{"formula": "Si: the Si(001) surface with 1 C and 2 H added, and 2 Si removed, structure 1a4b98", "xc": "r2SCAN", "E − E_start [eV]": -1.98}